Simulation summary

Crystal & Space group & System & Method & Remark & Result \\
\hline
Sc5PdZn4 & P4/mmm & - & r2SCAN+SOC & - & density of electronic states g(E) within roughly 0.2 eV on either side of the Fermi level 0.740 states/eV per atom \\
Sn2NiCu4Ag & Pm, monoclinic & - & LDA & doubtful: it includes the strain energy of another functional's geometry & formation energy per atom 0.01 eV per atom \\
ZnNaCsS2 & C2/c, monoclinic & +3% axial strain in the [100] direction & MACE-MPA-0+D3(BJ) (machine-learned potential) & - & elastic strain energy 1.249 meV atom⁻¹; σ_uniaxial (tensile > 0) 0.528 GPa \\
C18H12N4 & P-1, triclinic & - & r2SCAN+rVV10 & - & calculated minimum direct energy gap 1.769 eV \\